First-principles data

Crystal, System, Method, Remark, Smallest-magnitude principal value of the ¹³C hyperfine tensor [MHz], Principal ¹³C hyperfine coupling constant of intermediate magnitude [MHz], ¹³C hyperfine principal value A_zz (largest in magnitude) [MHz], Part of the ¹³C hyperfine constant a_iso due to core-electron spin polarization [MHz]
4H-silicon carbide, "Co_Si defect, 4H polytype, charge -1, spin 2, on the hexagonal site of Si, about Cs symmetry, nucleus: C with 3 Si at 1.84 to 1.85 Å and 1 Co at 2.00 Å, 2.0 Å from the atom with the most spin", DFT-HSE06, the ground state is unsure, 5.71, 6.56, 16.9, -3.75